First-principles data

formula	symmetry	system	theory	remark	density of states within about 0.4 eV of the Fermi level [states/eV per atom]
AuCu3Sn4	C2/m	Li substituting for Au, 1 in 4	PBE	-	0.347
La₂Pd₃IrGe₄ (lanthanum palladium iridium germanide)	#99	Zn_Ge (next to 2 Ir and 2 Pd), 25% Zn substitution	PBE	-	0.635
intermetallic MgY	#187	Mg_Y⁰ (next to 12 Y), 24-atom supercell	MS2	-	1.087
ZrNi4Zn	F-43m	-	LDA	-	0.679
Mg₆GaSb (magnesium gallium antimonide)	#25	Mg_Sb⁰, 32-atom supercell	PBEsol	-	0.451
CuZnO₂ (copper zinc oxide)	#156	V_Zn⁰, 36-atom supercell	LDA	-	0.782
PtMo₃Se₈ (platinum molybdenum selenide)	#25	-	rev-vdW-DF2	-	0.362
intermetallic TaMoCo₂	#65	-	PBE	-	0.947
Ge₅Si₂C	#156	C_Si⁰ (next to 4 Ge), (0001) biaxial strain ε = -0.5% (indexed on the ordered crystal's axes), 32 atoms per cell	PW91	-	0.122
intermetallic AgAl₆	#12	-	LDA	doubtful	0.370
mäkinenite (nickel selenide)	-	-	LAK	-	0.478
HfZrTi₂Si₈ (hafnium zirconium titanium silicide)	#8	-	LDA	-	0.291